Calculated properties

We ran DFT-PBEsol on the band of the antisymmetric Ti-Cl stretch of Cl bonded to Ti (mixed with the bend of OH bonded to Hf and Ti; skeletal bend at Ti bonded to three Cl and two O; the lower in wavenumber of 2 such; one mode per cell) at the reacting site after the step Hf-O-H* + TiCl4 → Hf-O-TiCl3* + HCl (earlier: HfCl4 binds at O-H and loses Cl as HCl, then H2O replaces the grafted group's Cl with OH, releasing HCl (three times)) on (101)-oriented alpha-cristobalite SiO$_2$ with 4.9 Q3 Si-OH surface sites per nm² (supercell cross-section 1.6 nm²) (remark: not checked against measurements; the product may have lower forms) and found that its infrared intensity per cell for polarization perpendicular to the surface is 6.2 km/mol.